r²SCAN+rVV10 gives a vacuum-separated HfO₂ (011) slab containing 8 cation planes and constructed from the non-centrosymmetric orthorhombic structure (space group Pca2_1) (polar axis [001], (1×2) surface cell of 74 Å² with 1 × (OH⁻ adsorbed on the P+ surface, H⁺ on the P− surface)) (remark: not checked against measurements) a mean cation–O bond length for 2-coordinate O on the negatively polarized surface of 2.02 angstrom, a mean Bader charge qB of oxygen with 2 cation neighbours at the negatively polarised face of -1.27 e, a mean cation–O bond length for 3-coordinate O on the negatively polarized surface of 2.11 angstrom, a mean Bader charge qB of oxygen with 3 cation neighbours at the negatively polarised face of -1.31 e, a d_avg(OH–cation) for 2-fold coordination at the negative polar surface of 2.19 angstrom and a mean Bader charge on OH bonded to 2 cations at the negative polar face of -0.70 e.

r²SCAN+rVV10 predicts that a vacuum-separated ZrO₂ (001) slab containing 2 cation planes and constructed from the non-centrosymmetric orthorhombic structure (space group Pca2_1) (polar axis along c, 2 H₂O adsorbed on each surface and 1 H⁺ transferred from the positive to the negative surface per 27 Å² cell) (remark: not checked against measurements) has a mean cation–O bond length for 2-coordinate O on the positively polarized surface of 2.02 angstrom, a mean QTAIM charge of O with 2 nearest-neighbour cations at the polarisation's positive face of -1.29 e, an average cation–OH bond length for 2-fold coordinated OH on the positive polar surface of 2.18 angstrom and a mean q_Bader of OH bound to 2 cations (P+ surface) of -0.68 e.

r²SCAN+rVV10 gives a vacuum-separated Hf₀.₅Zr₀.₅O₂ (111) slab containing 5 cation planes and constructed from the non-centrosymmetric orthorhombic structure (space group Pca2_1) (c is the polar axis, cation planes alternate between Hf and Zr, in-plane strain -1.5% (biaxial), nothing adsorbed) (remark: not checked against measurements) a mean cation–O bond length for 2-coordinate O on the positively polarized surface of 2.02 angstrom, a mean QTAIM charge of O with 2 nearest-neighbour cations at the polarisation's positive face of -1.29 e, a mean cation–O bond length for 3-coordinate O on the positively polarized surface of 2.16 angstrom, a mean QTAIM charge of O with 3 nearest-neighbour cations at the polarisation's positive face of -1.34 e, a mean cation–O bond length for 4-coordinate O on the positively polarized surface of 2.17 angstrom and a mean QTAIM charge of O with 4 nearest-neighbour cations at the polarisation's positive face of -1.34 e.